Task: estimate the hybrid DFT (HSE06) result for Cu replacing Hf in baddeleyite-type HfO₂ (charge +1, spin 1, about C1 symmetry, nucleus: O with 1 Cu at 1.80 Å and 2 Hf at 2.08 to 2.20 Å, 2.62 Å from the atom with the most spin) (remark: a lower, rearranged state exists; the ground state is unsure).
Answer: local p-channel spin population (PAW-sphere projection) 0.035 electrons

Task: estimate the hybrid DFT (HSE06) result for C replacing O neighboring interstitial Cu in alpha-quartz O₂Si (charge 0, spin 1/2, about C1 symmetry, nucleus: O with 2 Si at 1.61 to 1.63 Å, 2.79 Å from the atom with the most spin).
Answer: local p-channel spin population (PAW-sphere projection) 0.013 electrons